Within r2SCAN, Hf2NbTc3 (P4/mmm) is found to have a density of 12.33 g/cm³, an energy above competing phases of 0 meV/atom, a cohesive energy of 6.85 eV/atom and a states at Fermi level of 0.81 per eV per atom.
BaGeO6Te (P-6c2) was studied in r²SCAN+rVV10, where its density equals 5.52 g/cm³, its energy above competing phases equals -55 meV/atom and its cohesive energy equals 4.90 eV/atom.
HgGa2Se2 (R-3m) was studied in rev-vdW-DF2, where its density equals 6.03 g/cm³ and its energy above competing phases equals 25 meV/atom.
AgBaP (P63/mmc) was studied in r²SCAN+rVV10, where its density equals 5.95 g/cm³, its energy above competing phases equals -63 meV/atom and its cohesive energy equals 3.87 eV/atom.
Within r²SCAN+rVV10, Ba3LaO4 (C2/m) is found to have a density of 6.49 g/cm³, an energy above competing phases of 10 meV/atom, a cohesive energy of 5.72 eV/atom and a states at Fermi level of 0.22 per eV per atom.
When BMo (I41/amd) is measured, the density is 8.77 g/cm³ (tetragonal, X-ray density). Within r2SCAN, BMo (I41/amd) is found to have a density of 8.61 g/cm³, an energy above competing phases of -107 meV/atom, a cohesive energy of 6.44 eV/atom and a states at Fermi level of 0.31 per eV per atom.
Experiment gives GeO2 (tetragonal, P42/mnm) a density of 6.24 g/cm³ and a cohesive energy of 4.9919 eV per atom (0 K). Within r²SCAN+rVV10, GeO2 (Fdd2) is found to have a density of 3.79 g/cm³, an energy above competing phases of 218 meV/atom and a cohesive energy of 4.94 eV/atom.
In experiments on CuGaSiSe4 (tetragonal), the density is 4.74 g/cm³. Within r2SCAN, CuGaSiSe4 (I-4) is found to have a density of 4.86 g/cm³, an energy above competing phases of 8 meV/atom and a cohesive energy of 3.62 eV/atom.
FeO3Sr2 (Immm) was studied in r2SCAN, where its density equals 5.18 g/cm³, its energy above competing phases equals 36 meV/atom and its cohesive energy equals 5.29 eV/atom.
B2Ir2Sc (I4/mmm) was studied in r2SCAN, where its density equals 12.17 g/cm³, its energy above competing phases equals 47 meV/atom, its cohesive energy equals 6.90 eV/atom and its states at Fermi level equals 0.34 per eV per atom.
Within r2SCAN, Ge2Sr (Pnma) is found to have a density of 4.76 g/cm³, an energy above competing phases of 16 meV/atom and a cohesive energy of 3.74 eV/atom.
SrLaMgTaO6 (P21) was studied in r2SCAN, where its density equals 6.90 g/cm³, its energy above competing phases equals -16 meV/atom and its cohesive energy equals 6.65 eV/atom.